{"compound": "TiSn3SSe7", "space_group": "No. 6", "method": "r2SCAN+D3(BJ)", "volume [Å³ per atom]": 25}
{"compound": "Ti6Ga2C", "space_group": "No. 123", "method": "PET-OMat-S (machine-learned potential)", "elastic constant C44 [GPa]": 74.83, "Poisson's ratio (Hill average)": 0.276, "longitudinal speed of sound in a polycrystal [km/s]": 6.386, "transverse speed of sound in a polycrystal [km/s]": 3.555, "elastic Debye temperature [K]": 475.2}
{"compound": "ZrPdCuTl", "space_group": "F-43m", "system": "on the lattice of ZrPdAuTl", "method": "OFR2", "calculated band gap [eV]": 0.0}
{"compound": "NiAgCu2", "space_group": "No. 10", "method": "DFT-r2SCAN", "density of states within about 0.2 eV of the Fermi level [states/eV per atom]": 0.484, "mean Fermi velocity [10⁵ m/s]": 5.310}